crystal	symmetry	theory	result
In3Ag4Ca2	No. 64	DFT-r2SCAN	field gradient Vzz (Ca) 1.35 ×10²¹ V/m²; field gradient's asymmetry (Ca) 0.05; quadrupole coupling size (Ca) 1.33 MHz; highest NQR line (Ca) 0.284 MHz
HgK2GeBr6	No. 146	r2SCAN+rVV10	calculated band gap 0.86 eV
VHfP	No. 62	DFT-r2SCAN	interband ε2 (3 eV) 16; interband ε2 (5 eV) 9.9
ZrNb2Mn9	R-3m	DFT-r2SCAN	field gradient Vzz (Zr) -2.79 ×10²¹ V/m²; field gradient's asymmetry (Zr) 0.35; quadrupole coupling size (Zr) 11.9 MHz; highest NQR line (Zr) 3.48 MHz; field gradient Vzz (Nb) -2.09 ×10²¹ V/m²; field gradient's asymmetry (Nb) 0.41
IrSbXeF12	No. 9	r2SCAN+rVV10	distance to the next valence band of its spin 0.43 eV
KCsTeO3	No. 164	DFT-r2SCAN	electrons per atom (filled shells, Te 5p) 2.1; band centre from the valence band top (filled shells, Te 5p) -3.44 eV; electrons per atom (filled shells, O 2p) 5.1; band centre from the valence band top (filled shells, O 2p) -1.53 eV
Na2CrNpO6	P21/c	r2SCAN+U	magnetisation 0.30 T
Rb4BrClF2	No. 74	r2SCAN+rVV10	formation energy -2.48 eV/atom
MnTe	No. 216	r2SCAN+rVV10 shifted to the HSE06 gap	onset of direct absorption at 10 per μm 3.29 eV; direct absorption at 589 nm 0.00 per μm; efficiency of an ideal solar cell 0.5 μm thick by direct absorption 3.6 %
Co3ZrSi2	No. 12	DFT-r2SCAN	mean Bader charge (Zr) 1.72 e; mean Bader charge (Co) -0.58 e; mean Bader charge (Si) 0.00 e
Ti2CuZn3	Pmm2	DFT-r2SCAN	volume 14.6 Å³/atom
SnAu8Cu2	No. 65	DFT-r2SCAN	resistivity times mean free path along worst axis 15.5 ×10⁻¹⁶ Ω m²
Na3ScSb2Te6	C2/m	r2SCAN + spin-orbit coupling	valence spin splitting 0.00 meV; valence spin splitting coefficient α 0.00 eV Å; conduction spin splitting 0.00 meV; conduction spin splitting coefficient α 0.00 eV Å
Au2AgMg2	No. 127	DFT-r2SCAN	mean Bader charge (Mg) 1.61 e; mean Bader charge (Ag) -0.20 e; mean Bader charge (Au) -1.51 e
ZrSrK2Te4	No. 10	r2SCAN+rVV10	mean electron effective mass 0.56 m_e
C16H14N2O	No. 2	r2SCAN+rVV10	mean Bader basin volume (C) 10.1 Å³; mean Bader basin volume (H) 6.4 Å³; mean Bader basin volume (O) 18.0 Å³; mean Bader basin volume (N) 11.9 Å³
IrMoV14	No. 123	DFT-r2SCAN	plasma frequency 5.95 eV; rms Fermi velocity 3.80 ×10⁵ m/s; resistivity times mean free path 5.62 ×10⁻¹⁶ Ω m²; lowest plasma frequency 5.92 eV; highest plasma frequency 6.00 eV; resistivity times mean free path along best axis 5.55 ×10⁻¹⁶ Ω m²
Eu3BN3	P4/mmm	DFT-r2SCAN	nearest neighbours (B–N) 1.36 Å; nearest neighbours (Eu–N) 2.34 Å
RhNbTaTi	No. 99	DFT-r2SCAN	reflectance (450 nm) 49 %; reflectance (550 nm) 58 %; reflectance (633 nm) 63 %; reflectance (650 nm) 64 %
Ni2Li3SbO6	No. 12	r2SCAN+U	distance to the next valence band of its spin 0.00 eV
In7Sc	No. 225	DFT-r2SCAN	shear modulus 7.1 GPa; Young's modulus 20.3 GPa; Poisson ratio 0.43; density 7.15 g/cm³; hydrostatic bulk modulus 52.0 GPa; universal anisotropy index 0.54
InZrPt2	No. 59	DFT-r2SCAN	states at the Fermi level 0.56 per eV per atom
CrSI	No. 59	r2SCAN+rVV10	electron mass (along b) 0.28 m_e; electron mass (along a) 5.0 m_e; electron mass (along c) 24 m_e
SnGa2In8	No. 12	DFT-r2SCAN	states at the Fermi level per eV per atom of its element (In 5s) 0.12; states at the Fermi level per eV per atom of its element (In 5p) 0.30; states at the Fermi level per eV per atom of its element (Ga 4s) 0.10; states at the Fermi level per eV per atom of its element (Ga 4p) 0.31; states at the Fermi level per eV per atom of its element (Sn 5s) 0.082; states at the Fermi level per eV per atom of its element (Sn 5p) 0.44